Crystal, Symmetry, Method, Polycrystalline transverse sound velocity [km s⁻¹], Debye temperature derived from elastic moduli [K]
ordered Cs0.5Rb0.5F2, I41/amd, PET-MAD-S 1.6 (machine-learned potential), 1.555, 188.0
GaAl4Sb2As3, I-4m2, DFT (r2SCAN), 3.062, 344.9
PtGeS, Pca21, DFT (PBEsol), 2.922, 378.3
Al2NiCuRh2, Cmmm, PET-OMat-S (machine-learned potential), 2.444, 326.2
IrCoF6, P3, PET-OMat-S (machine-learned potential), 2.083, 290.7
SnCs2Cl4I2, I4/mmm, DFT (PBEsol), 1.135, 115.4
CoNiAlSi2, Pm, SevenNet-0 (machine-learned potential), 2.493, 359.5
VCr3Cu2S8, R-3m, DFT (PBEsol), 2.911, 384.3